HfPdGeSi [Pmn2_1], same cell size and shape as TiPdGeSi / r²SCAN / near-Fermi-level density of states (DOS, window half-width ≈ 0.2 eV): 0.342 states/eV per atom
BaCa4Cd [P4/mmm] / HSE06 / near-Fermi-level density of states (DOS, window half-width ≈ 0.2 eV): 0.934 states/eV per atom / Voigt–Reuss–Hill shear modulus: 9.67 GPa / isotropic Young's modulus in the Voigt–Reuss–Hill (VRH) scheme: 24.42 GPa / C11: 29.89 GPa / C12: 8.17 GPa / C13: 13.99 GPa
InAl2NAs2 [Immm] / PBEsol+SOC / near-Fermi-level density of states (DOS, window half-width ≈ 0.2 eV): 0.275 states/eV per atom
MnPt3Ga2 [P-3m1] / OFR2 (remark: not the ground state) / near-Fermi-level density of states (DOS, window half-width ≈ 0.2 eV): 0.411 states/eV per atom / spin polarization around the Fermi energy: -4.26 % / maximum spin magnetic moment on a single atom: 3.873 μB
TaNbMo2P4 [Pmm2] / r²SCAN+SOC / near-Fermi-level density of states (DOS, window half-width ≈ 0.2 eV): 0.411 states/eV per atom
RuCu [I4_1/amd] / HSE12s+SOC / near-Fermi-level density of states (DOS, window half-width ≈ 0.2 eV): 0.799 states/eV per atom / mean Fermi speed: 3.772 10⁵ m/s
MoRu2Al [P4/mmm] / r²SCAN / near-Fermi-level density of states (DOS, window half-width ≈ 0.2 eV): 0.552 states/eV per atom / mean Fermi speed: 5.146 10⁵ m/s
ZrTaW8 [P-1] / PBEsol / near-Fermi-level density of states (DOS, window half-width ≈ 0.2 eV): 0.448 states/eV per atom / Voigt–Reuss–Hill shear modulus: 121.8 GPa / isotropic Young's modulus in the Voigt–Reuss–Hill (VRH) scheme: 318.8 GPa / ν (Hill average): 0.309 / isotropic aggregate V_P: 4.971 km/s / transverse wave speed c_T in a polycrystalline solid: 2.614 km/s